Calculated properties

When CuPt-ordered GaAlAs2 (R3m) (-1.5% uniaxial strain along [0001]) is calculated with SevenNet-l3i5 (machine-learned potential), the lowest optical phonon at the zone centre (negative if imaginary) is 68.25 cm⁻¹.
We ran PET-OMat-S (machine-learned potential) on AlSc2YN4 (I4/mmm) and found that its elastic constant C44 is 139.4 GPa.
When GeSn5 (P3m1) (-4.5% [0001] uniaxial strain, lateral dimensions fixed) is calculated with GGA-PBEsol, the mean distance to the nearest neighbour is 2.697 Å, the shortest distance from Ge to its first shell of neighbours is 2.600 Å and the longest distance from Ge to its first shell of neighbours is 2.699 Å.
We ran GGA-PBE on delta-MoN (P63mc) (-2% uniaxial strain along [0001]) and found that its calculated band gap is 0.00 eV. Experiment gives unstrained MoN (hexagonal, ordered, P63mc) a band gap of 0 eV (a metal, no gap).
We ran GGA-PBE on ZrSrO2S (P4/mmm) and found that its formation energy is -2.68 eV/atom.
When VSr2GaO6 (P4/mmm) (at the lattice parameters of ScSr2VO6) is calculated with GGA-PBE, the mean distance to the nearest neighbour is 2.100 Å and the mean distance from the Ga site to its 6 nearest neighbours is 2.049 Å.
We ran GGA-PBEsol on Ir3VO6 (R3) and found that its largest spin moment on one atom is 1.472 μB.
We ran GGA-PBEsol on Li5In3O4 (C2/m) and found that its mean distance from the Li site to its 2 nearest neighbours is 1.866 Å.
When ordered Sn0.25Si0.75 (P3m1) is calculated with GFN1-xTB (tight binding), the lowest optical phonon at the zone centre (negative if imaginary) is 55.44 cm⁻¹.
We ran PBE+D3(BJ) on VW2NbS8 (Pmm2) (+2% uniaxial strain along [100]) and found that its volume is 17.7 Å³/atom.
We ran GGA-PBEsol on Pb3Si3CGe5 (P3m1) and found that its density is 6.253 g/cm³, its mean distance to the nearest neighbour is 2.405 Å, its lattice constant a is 4.035 Å, its lattice constant c is 20.36 Å and its mean distance from the Pb site to its first shell of neighbours is 2.552 Å.
We ran rev-vdW-DF2 on AlBNP (P3m1) and found that its formation energy is -0.40 eV/atom.
We ran GGA-PBE on SnZr3Ba4O12 (Im-3m) and found that its formation energy is -3.00 eV/atom.
When InGaAlSb3 (Imm2) is calculated with DFT-LDA, the volume is 29.9 Å³/atom.
We ran r²SCAN on ordered Sn0.5Si0.5O2 (Cmmm) (uniaxial [100] strain of -0.8%) and found that its volume is 9.8 Å³/atom.
We ran GGA-PBEsol on TiVSiGe (Pm) and found that its calculated band gap is 0.00 eV.
When mercuric sulfide (P63mc) is calculated with GGA-PBE, the formation energy is -0.14 eV/atom. Experiment gives HgS (P3121) a formation enthalpy of -58.2 kJ/mol (298 K, red form).
When CSiO4 (I-4) is calculated with SCAN, the mean electron effective mass is 0.54 m_e.
We ran DFT-LDA on Ti3Pb2BaO9 (Cmmm) and found that its calculated band gap is 1.63 eV.
We ran GGA-PBE on elemental silicon-III (pressurized to 4.5 GPa) and found that its lattice constant a is 6.550 Å, its density is 2.656 g/cm³, its mean distance to the nearest neighbour is 2.336 Å, its shortest distance from Si to its first shell of neighbours is 2.336 Å, its longest distance from Si to its first shell of neighbours is 2.351 Å and its change in volume is -4.979 %. In the lab, Si (Si-III (BC8), Ia-3) shows a = 6.636 Å (metastable, recovered to ambient pressure). In the lab, Si (Si-III (gamma), cubic, Ia-3) shows a density of 2.559 g/cm³ (metastable, after pressure release).
When Cd6S3Se2Te (P31m) (uniaxial [1-100] strain of -3%) is calculated with DFT-LDA, the energy relative to the unstrained cell is 3.746 meV/atom and the uniaxial stress, positive in tension is -1.488 GPa.
When Nb2Li16N8O (R-3) (+1.6% (0001) biaxial strain) is calculated with GGA-PBE (remark: doubtful), the hole mass (harmonic mean over directions) is 2.708 m_e.
We ran rigid-ion Morse (force field) on Mg5ZnO6 (C2/m) (+2% biaxial strain in the (001) plane) and found that its volume is 9.7 Å³/atom.
We ran GGA-PBEsol on AlInMg3O6 (R3m) and found that its hole mass (harmonic mean over directions) is 3.484 m_e.